Computed values

[ωB97M-V//ωB97X-D3(BJ)] the gas-phase ion-pair formation e⁻ + Si(OH)(OtBu) → Si(OH)⁺ + OtBu⁻ + e⁻ (remark: not checked against measurements): thermochemical threshold energy at 0 K = 9.54 eV